Calculated properties

r²SCAN predicts that nitrogen substituting for oxygen in amorphous indium gallium zinc oxide (In:Ga:Zn = 5:1:6) (O site with d(O–Ga) = 1.82 Å and d(O–In) = 2.15, 2.16 Å in the defect-free cell) (remark: a learned potential made the glass; not checked against measurements, and a related check on crystals missed; one site in one model; may include the glass's own relaxation) has a (+1/−1) level relative to the valence band maximum of 1.05 eV. RPBE//rev-vdW-DF2 gives the reaction Mo(C6H6)2(g) + 9 CH3OH(g) → Mo(s) + 9 CO(g) + 12 CH4(g) (remark: this method missed its lab check, putting depositions too far uphill) a ΔE_elec of reaction of -2.98 eV, a reaction free energy at 200 °C with each gas at 1 bar of -11.66 eV, a reaction free energy at 300 °C with each gas at 1 bar of -13.21 eV and a reaction free energy at 400 °C with each gas at 1 bar of -14.75 eV. transition-state theory on rev-vdW-DF2//r2SCAN+rVV10 predicts that the reaction CH3O3S* + H2O → MeSO3H + OH* at a full inhibitor layer of methanesulfonic acid (bound by MeSO3H → CH3SO3* + ½ H2; 6.1 per nm²) on bare tungsten(110) (A = 1.48 nm², P = 10 Pa) (remark: r2SCAN+rVV10 missed its lab check on layers' densities and losses; a higher saddle may lie on the way; a lower path may exist; the top comes before the co-reactant splits) has a log10(k_rev/s⁻¹) at 250 °C of 10.0 and a log10 γ (γ = reaction probability per collision) at 250 °C of -11.1. PBEsol gives a periodic (111) heterostructure of alternating SrTiO3 and BaTiO3 perovskite layers (repeating sequence of 3 then 1 cation planes, unstressed cell) (remark: not checked against measurements) a total energy relative to the perovskite end members (0.75 SrTiO3 + 0.25 BaTiO3) of 22.9 meV per formula unit. r2SCAN+rVV10 gives a capacitor at V = 0 (film: wurtzite AlN (0001), both electrodes: TaC (111) with C termination) (single-domain slab with 8 cation planes, rock-salt-structured TaC strained to match it, abrupt contacts, planes indexed in the direction of the polarization) (remark: not checked against measurements) a DOS(E_F) of cation plane 1 of 0.013 per eV per cation, a DOS(E_F) of cation plane 2 of 0.00051 per eV per cation, a DOS(E_F) of cation plane 3 of 3.6e-05 per eV per cation, a DOS(E_F) of cation plane 4 of 6e-06 per eV per cation, a DOS(E_F) of cation plane 5 of 5.9e-06 per eV per cation and a DOS(E_F) of cation plane 6 of 4.4e-05 per eV per cation. r2SCAN-D4//PBE0-D3(BJ) predicts that the gas-phase reaction IrH(PF3)4 → Ir(PF3)4 + H (remark: not checked against measurements) has a reaction enthalpy Δ_rH at T = 298 K of 337.4 kJ/mol. HSE06 ΔSCF on r2SCAN+rVV10 geometries gives a Cl atom (in ClZr; bonded to Zr) of the adsorbed product of the step O-H* + (O)2ZrCl2* → (O)3ZrCl* + HCl (earlier: ZrCl4 binds at O-H and loses Cl as HCl, then the grafted group loses Cl as HCl to another O-H) on amorphous SiO2 bearing 4.1 OH groups per square nanometer (adsorbate coverage of 0.69 per nm²) (remark: its lab check passed, but had no case like this; one small patch, and a learned potential made the glass; the surface is metastable, as it has a lower form; the product may have lower forms) a binding energy E_b of the chlorine 2p3/2 level with respect to the vacuum level of the surface without adsorbates (calibrated to one measured line) of 205.10 eV. rev-vdW-DF2 gives the reaction Rh(acac)(CO)* → Rh(acac)* + CO* on Si-terminated MnP-type RhSi(011) (axes b < a < c) (acac: acetylacetonate) a length of the breaking Rh-C bond in the transition state of 2.74 angstrom, a transition-state imaginary-mode wavenumber with immobile slab atoms, sign dropped of 56 cm⁻¹, a net QTAIM charge on the adsorbate in the transition state of -1.13 e and a zero-point energy contribution to the forward activation barrier of -0.01 eV. HSE06 gives a substitutional H on an O site in amorphous gallium zinc oxide (Ga/Zn = 1/2) (mean over 4 sites with 2×Ga + 1×Zn around each) (remark: a learned potential made the glass; not checked against measurements; the RPA puts such levels lower in energy; some of its traps are shallow in r2SCAN, and may ionise in a larger cell) a (+1/−1) level's depth below the conduction band minimum of -0.45 eV. rev-vdW-DF2 predicts that *CH3 → *CH2 + *H on the Co/Si-terminated CoSi(100) facet (remark: this method missed its lab check) has an activation energy (E_a) relative to the adsorbed reactant state of 0.50 eV. r2SCAN + SOC + Boltzmann transport with a constant mean free path predicts that orthorhombic Pd2As (Cmc2_1) (at the r2SCAN equilibrium geometry, lattice constants ordered a < c < b) (remark: the same calculation in r2SCAN missed its lab check) has an apparent carrier concentration from the magnitude of the mean Hall coefficient at 295 K of 3.09 ×10²² cm⁻³ and a Hall mobility at 295 K normalized to a 1 nm mean free path of 0.784 cm²/(V s). scalar-relativistic r2SCAN predicts that an isolated neutral P–Lu atom pair (spin treatment: unrestricted, state: lowest found) has a difference between the numbers of majority- and minority-spin electrons at 0.6 Å of 2, a difference between the numbers of majority- and minority-spin electrons at 0.7 Å of 2, a difference between the numbers of majority- and minority-spin electrons at 0.8 Å of 2, a difference between the numbers of majority- and minority-spin electrons at 0.9 Å of 2, a difference between the numbers of majority- and minority-spin electrons at 1 Å of 2 and a difference between the numbers of majority- and minority-spin electrons at 1.1 Å of 2.